compound; space group; case; theory; result
Hg2SiP2S; I-4m2; -; r2SCAN; net spin moment 0.00 μ_B/atom
Mg2PbAs2; P63/mmc; -; r²SCAN+rVV10; E_f -0.50 eV atom⁻¹
SrMgZnN2; P-3m1; -; r2SCAN; "shear modulus of elasticity 82 GPa; Young's modulus 197 GPa"
Ag3PbGe2Si2P6; Fmm2; -; r2SCAN; "shear modulus of elasticity 38 GPa; Young's modulus 97 GPa"
iron trialuminide; P42/mnm; -; HSE06; "largest principal value of the lattice thermal conductivity tensor at 300 K (HSE06, phonon BTE) 11.06 W m⁻¹ K⁻¹; increase in lattice thermal conductivity on isotopic purification at 300 K (HSE06) 0.3 %"
Ti2WC3; C2/m; -; r2SCAN; "shear modulus of elasticity 220 GPa; Young's modulus 533 GPa"
Sc3Ni2In3; P-62m; (21-30) surface, no spin; r2SCAN; surface energy γ 1.39 J/m^2
Ga4GeSb2Se; I-42m; -; r²SCAN+rVV10; V/N 26.0 Å³/atom
ordered PbSn0.5Ge0.5Te2; R3m; -; HSE06; calculated bandgap 0.88 eV
ScRh2In; P63/mmc; -; r2SCAN; "shear modulus of elasticity 33 GPa; Young's modulus 92 GPa"
Ta4Ru2C; Fd-3m; -; r2SCAN; "mass density 14.82 g/cm^3; formation energy ΔE_cp relative to the most competing phases 64 meV per atom; E_coh per atom 7.91 eV atom⁻¹; Fermi-level density of states 0.91 per eV per atom"
Y2Pd2O7; Fd-3m; -; r2SCAN; V/N 11.9 Å³/atom